{"formula": "YbNiGa2", "sg": "Cmcm", "xc": "r²SCAN", "single-crystal elastic constant C44 [GPa]": 37.5, "single-crystal elastic constant C55 [GPa]": 80.3, "single-crystal elastic constant C66 [GPa]": 29.1}